{"compound": "wurtzite AlN with 33.3% In on the cation sublattice", "system": "(0001) epitaxial film, +1% biaxial strain, alloy modeled by one Al32In16N48 SQS", "method": "DFT-PBEsol", "remark": "not checked against measurements", "longitudinal sound velocity v_33^D [km/s]": 8.08}
{"compound": "ZrO2 with the monoclinic P21/c structure, Mg acceptors on 3.12% of the cation sublattice, O-site vacancies (1.56%) providing charge compensation", "system": "polar-phase (001) in-plane lattice, ε_∥ = +2%, this phase in its lowest-energy epitaxial orientation, single quasirandom Zr31MgO63 supercell", "method": "r2SCAN+rVV10", "cell volume normalised by the number of cation sites [Å³]": 35.18, "σ_∥ (mean in-plane stress, tensile positive) [GPa]": 0.2}
{"compound": "Al3 N4 Y1", "space_group": "Cm", "system": "F_i defect, chemically ordered alloy", "method": "DFT-HSE06", "remark": "a lower state may be missing; the guest may have taken a host atom's site; a further charge may be stable; this method missed its lab check", "most positive stable charge [e]": 2}
{"compound": "OSG network (SiCOH) of composition Si30C10O55H30 with a third as many CH3 groups as silicon atoms", "system": "reaction Si-O + HF → Si-F + H-O of one molecule with one Si-O bond, mean value for 3 representative bonds", "method": "r2SCAN on r2SCAN+rVV10 geometries", "remark": "the same calculation in r2SCAN+rVV10 missed its lab check on reaction energies; the glass is a bond-switching model", "overall reaction energy from the free gas molecule and guest-free glass to the product (negative if downhill) [eV]": 0.10}
{"compound": "amorphous Si2N2O with 1.7 × 10¹⁴ NH2/cm², 3.4 × 10¹⁴ OH/cm² and 3.4 × 10¹⁴ NH/cm²", "system": "etch step (*NH)2(*O)Si(OH) + HF(g) + H2O(g) → (*NH)(*O)SiF(OH) + *NH2 + H2O(g) (HF breaking the Si-N back bond, with H2O as the proton's relay), Si center, neighbors before reaction O (1.62 Å), O (1.66 Å), N (1.70 Å) and N (1.73 Å), scission of the 1.73 Å bond, 1.18 nm² cell", "method": "r2SCAN+rVV10", "remark": "one patch of a glass that a learned potential made; one site of one small amorphous model; the surface is metastable, as it has a lower form", "calculated E_g of the thin slab before reaction, surface states included [eV]": 4.44}
{"compound": "methylated amorphous SiO2 with 2.8 × 10¹⁴ Si-CH3/cm² and 1.4 × 10¹⁴ OH/cm² (SiOCH model)", "system": "reaction O-H* + TiBr4 → O-TiBr3* + HBr, A = 1.45 nm², P = 10 Pa", "method": "transition-state theory on optB88-vdW//r2SCAN+rVV10", "remark": "r2SCAN+rVV10 missed its lab check on sticking probabilities; one patch of a glass that a learned potential made; the slab may have a lower form", "lg(r_net / s⁻¹) per site, competing pathways excluded, T = 150 °C": 1.9, "lg(r_net / s⁻¹) per site, competing pathways excluded, T = 250 °C": 1.4, "lg(r_net / s⁻¹) per site, competing pathways excluded, T = 350 °C": 1.0, "lg(r_net / s⁻¹) per site, competing pathways excluded, T = 450 °C": 0.8}
{"compound": "fluorinated α-Al2O3(0001), with 15.3 F per nm²", "system": "reaction AlH2* + F* → Al vacancy + AlH2F(g) at a top Al atom (originally bonded to 3 O and 3 F), 1.37 nm² cell", "method": "HSE06-D3(BJ)//r2SCAN+rVV10", "remark": "not checked against measurements", "energy required for desorption of the etch product [eV]": 3.86}
{"compound": "formation of [Zn(NH3)(OH)(H2O)3]⁺(aq) from [Zn(NH3)(H2O)5]²⁺(aq) with release of H⁺ and H2O into solution", "method": "LC-ωPBE-D3(BJ)/SMD//B3LYP-D4 with no outer waters and a literature proton hydration energy", "remark": "the same calculation in ωB97M-V/SMD missed its lab check; the method's mean absolute error on like measurements is 4.1 log units", "pK_a at 25 °C": 8.3}
{"compound": "hydroxylated monoclinic ZrO2 (-111) surface with a bridging OH density of 4.5 nm⁻²", "system": "reaction Ru(dmbd)(CO)3 → Ru(dmbd)(CO)2* + CO (Ru(dmbd)(CO)3 = tricarbonyl(2,3-dimethylbutadiene)ruthenium), 1.33 nm² supercell", "method": "r2SCAN+rVV10", "Ru-O distance of the bond formed in the reaction, in the product geometry [Å]": 2.22}
{"compound": "the gas-phase reaction GeH3(NiPr2) → GeH3 + NiPr2", "method": "a collision-limit estimate on CCSD(T)//PBE0-D3(BJ)", "remark": "not checked against measurements", "upper limit of log10 k∞ (k∞ in s⁻¹) at 200 °C": -13.2, "upper limit of log10 k∞ (k∞ in s⁻¹) at 300 °C": -7.7, "upper limit of log10 k∞ (k∞ in s⁻¹) at 400 °C": -3.7}
{"compound": "Rh (rhodium)", "space_group": "Fm-3m", "system": "V solute–vacancy exchange jump into a neighboring Rh site, jump distance 2.69 Å, fractional displacement (0, 0.5, 0.5)", "method": "r2SCAN + a wind-force scattering model", "remark": "this method missed its lab check; rough, as its electronic state may switch along the path; not relaxed in its magnetic state; its sign is often wrong in transition metals", "electromigration wind-force coefficient K, Z*_wind × ρ, with j parallel to the jump vector (negative = force in the direction of electron flow) [uOhm cm]": 116}
{"compound": "gadolinium-doped Hf0.5Zr0.5O2 in the polar Pca2_1 phase, Gd on 6.25% of cation sites with compensating V_O on 1.56% of O sites", "system": "polar-phase (111) in-plane lattice, ε_∥ = +3%, this phase in its lowest-energy epitaxial orientation, single quasirandom Hf15Zr15Gd2O63 supercell", "method": "HSE06 on r2SCAN+rVV10 geometries", "remark": "not checked against measurements; 4f levels left out", "calculated band-gap energy (counting any defect levels) [eV]": 4.95}
{"compound": "Ir (iridium)", "space_group": "Fm-3m", "system": "unsupported (111) film with a thickness of 1.78 nm, made, 8 atomic layers thick, top surface covered by an ordered oxygen overlayer at 7.8 atoms nm⁻², T = 300 K, current ∥ [10-1]", "method": "PBEsol on rescaled r2SCAN geometries", "remark": "not checked against measurements", "ballistic-limit G/W [G₀/nm]": 31.5, "G_ballistic/A [×10¹⁵ S/m²]": 1.38, "conductance per unit cross section relative to bulk in the ballistic limit": 0.675, "conductivity normalised by its bulk value at the same constant τ": 0.468, "ballistic conductance relative to the clean film along the same crystal direction": 0.794}
{"compound": "Ca and Si co-doped wurtzite GaN (16.7% and 16.7% of cation sites, respectively)", "system": "film orientation (0001), -2% biaxial strain, single quasi-random Ga32Ca8Si8N48 supercell, mono-domain", "method": "DFT (LDA)", "remark": "not checked against measurements", "e31 [C m⁻²]": -0.65, "e15 [C m⁻²]": -0.48, "substrate-clamped piezoelectric coefficient (e31,f) [C m⁻²]": -0.83}
{"compound": "β-Ga2O3", "space_group": "C2/m", "system": "vacancy of Ga, on the Ga site with 4 O neighbours at a mean 1.84 Å, net spin 2 μB at charge -1 and 1 μB at charge -2, in a metastable form at charge -1", "method": "DFT-HSE06", "remark": "one charge is never the lowest (negative U)", "(−/2−) thermodynamic transition level above the valence band edge [eV]": 1.55, "(−/2−) thermodynamic transition level below the conduction band edge [eV]": 2.65}
{"compound": "gaseous Ru(OAc)2", "system": "name: bis(acetato)ruthenium", "method": "ωB97X-D3(BJ)", "Ru Hirshfeld charge [e]": 0.52, "Hirshfeld charge on each acetato ligand [e]": -0.26, "Hirshfeld spin density on Ru": 1.89, "Hirshfeld spin population on each acetato ligand": 0.06}
{"compound": "monoclinic (P21/c) HfO2 with Y on 12.5% of the cation sites and compensating vacancies on 3.12% of the O sites, with the dopants filling adjacent cation planes in turn, normal to the polar phase's a axis", "system": "stress-free, Hf28Y4O62 cell", "method": "DFT-PBEsol", "tr(ε^S)/3 (static, relative)": 17.7, "lowest eigenvalue of the clamped static dielectric tensor": 14.9, "intermediate principal clamped static permittivity ε^S": 18.4, "ε_max^S (static, largest principal value)": 19.8}
{"compound": "Cl_O in amorphous In-Ga oxide (In:Ga = 3:1)", "system": "charge +1, as a chloride ion, with Cl bonded to In at 2.44 Å, Ga at 2.55 Å, In at 2.60 Å, In at 2.81 Å, In at 2.86 Å", "method": "DFT-r2SCAN", "remark": "a learned potential made the glass", "maximum harmonic wavenumber ν̃_max of the defect atoms, host held fixed [cm^-1]": 350, "net charge on that Cl (Bader partitioning) [e]": -0.67}
{"compound": "one added water molecule (whole or as two hydroxyls) in amorphous In-Ga-Zn oxide (In:Ga:Zn = 10:1:1)", "system": "at a site beside a void where it rests at charge 0 as two hydroxyls, with O bonded to In at 2.12 Å, In at 2.29 Å, In at 2.30 Å, and O bonded to In at 2.09 Å, In at 2.14 Å, Fermi level at the conduction band minimum, against water vapour", "method": "DFT-r2SCAN", "remark": "a learned potential made the glass; not checked against measurements, and a related check on crystals missed; without dispersion; one site in one model", "ΔE_f (charge 0) [eV]": -1.32}
{"compound": "melt-quenched amorphous InGaZnO4 (quench rate 270 K/ps)", "system": "Ga atom (bonded to 4 O at 1.82 to 1.87 Å), defect-free quenched configuration #3", "method": "DFT-r2SCAN", "remark": "such values missed their lab check; a learned potential made the glass", "⁷¹Ga quadrupolar coupling constant C_Q [MHz]": 8.4, "EFG asymmetry parameter η": 0.41}
{"compound": "monoclinic hafnium oxide", "space_group": "P2_1/c", "system": "Ta_i defect, μ_tot(q = +5) = 0 μB, μ_tot(q = +4) = 1 μB", "method": "DFT-r2SCAN", "remark": "the same atoms are lower as another defect; an unsure charge correction; the host also self-traps holes; such energies were too low in their lab check", "photon energy of vertical emission on hole capture at charge +4, if radiative [eV]": 0.63, "optical ionization energy (vertical) for hole detrapping from charge +5 [eV]": 2.40}
{"compound": "elimination of a neutral F atom from gaseous CF3OH⁻ (a loosely bound anionic complex) to form CF2OH⁻", "system": "parent molecule: trifluoromethanol", "method": "ωB97M-V//ωB97X-D3(BJ)", "remark": "not checked against measurements", "D(0 K) [eV]": 4.70}
{"compound": "amorphous InGaZnO_x (In/Ga/Zn molar ratio 2/1/2)", "system": "In atom (neighbours O at 2.09, 2.17, 2.18, 2.19, 2.23 and 2.25 Å; nearest metal Zn at 3.02 Å; 5.12 Å from the defect) at an O vacancy (charge +1; the missing O was bonded to 2 Ga and 1 Zn; nearest metals Ga at 1.6 Å, Zn at 2.2 Å, Ga at 2.7 Å, Zn at 2.9 Å and Ga at 3.4 Å)", "method": "DFT-r2SCAN", "remark": "a learned potential made the glass; this form is never the stable one in HSE06", "l = 0 component of the spin population in the atom's PAW augmentation sphere [electrons]": 0.001, "l = 1 projected spin population in the atom's PAW augmentation sphere [electrons]": 0.001, "d-orbital spin population in the atom's PAW sphere [electrons]": 0.000}
{"compound": "metal-ferroelectric-metal stack of (001)-oriented P4mm PbTiO3 and Pd(001) electrodes at zero bias", "system": "16 cation planes thick, ending in TiO2 below and PbO above, fcc Pd strained to fit the film, abrupt single-domain model, polarized toward the top interface, planes counted from the interface that the polarization points away from", "method": "r2SCAN+rVV10", "remark": "not checked against measurements", "Fermi-level density of states of cation layer 13 [per eV per cation]": 0.0011, "Fermi-level density of states of cation layer 14 [per eV per cation]": 0.0027, "Fermi-level density of states of cation layer 15 [per eV per cation]": 0.020, "Fermi-level density of states of cation layer 16 [per eV per cation]": 0.12}